Calculated properties

Compound	Space group	Method	Remark	Energy of mixing from Nb2CSe2 and Ta2CSe2 in the R-3m structure [meV/atom]
monoclinic TaNb3C2Se4	#8	LDA	doubtful: it includes the strain energy of another functional's geometry	-1.869